First-principles data

formula, space group, system, method, remark, result, measured
Ru7IrO16, "Immm, No. 71", (114) surface, DFT (r2SCAN), -, surface energy γ 1.6 J/m^2, -
Hf2Ti3C4, "C2/m, No. 12", (31-2) surface, DFT (r2SCAN), -, surface energy γ 1.9 J/m^2, -
Nb4NiSi, P4/mcc, (211) surface, the study of adsorption in BEEF-vdW (on RPBE's structures), -, standard deviation of the hydrogen adsorption energy over the BEEF-vdW ensemble 0.06 eV, -
InOF, Fddd, -, DFT (r2SCAN), -, shear modulus μ 64 GPa; modulus of elasticity 170 GPa, -
Pd5InSe, "P4/mmm, No. 123", -, DFT (r2SCAN), -, ρ 10.40 g/cm³; energy relative to the most stable decomposition products 1 meV/atom; cohesion energy 4.04 eV atom⁻¹; electronic density of states at the Fermi level N(E_F) 0.46 per eV per atom, -
Bi4P3Te, "Pm, No. 6", -, r2SCAN+rVV10, -, average volume per atom 28 Å³ per atom, -
Bi2SnTe4, "R-3m, No. 166", -, rev-vdW-DF2, -, ρ 7.32 g/cm³; energy relative to the most stable decomposition products -5 meV/atom, "density = 7.49 g/cm³ (trigonal, calculated from lattice parameters)"
Hf2ZrN4, "Cmcm, No. 63", -, "r2SCAN, harmonic", -, "frequency of the lowest-lying optic mode at the Brillouin-zone centre (r²SCAN, imaginary taken as negative) 47 cm⁻¹; highest zone-centre mode frequency from r²SCAN, neglecting LO–TO splitting 718 cm⁻¹; lowest cell-doubling phonon frequency (r2SCAN, negative if imaginary) 36 cm⁻¹; frequency of the most unstable phonon mode from r2SCAN (negative, or 0 if all modes are stable) 0 cm⁻¹; maximum phonon frequency (r2SCAN) 736 cm⁻¹; centre of gravity of the r²SCAN vibrational density of states 362 cm⁻¹", -
Rb3ReN3, "P2_1/c, No. 14", -, hybrid DFT (HSE06), -, calculated smallest direct gap 2.45 eV, -
Ca2Zr3O8, "C2/m, No. 12", interstitial Li atom, DFT (r2SCAN), may include the filling of a band, binding energy (BE) of one additional Li atom -0.43 eV; voltage for inserting one lithium atom -0.43 V, -
CaMgGe2O6, "C2/c, No. 15", -, DFT (r2SCAN), -, shear modulus μ 59 GPa; modulus of elasticity 149 GPa, -
Cr3GeN, "P-42_1m, No. 113", -, DFT (PBEsol), -, ρ 7.45 g/cm³; energy relative to the most stable decomposition products 22 meV/atom; electronic density of states at the Fermi level N(E_F) 0.78 per eV per atom, -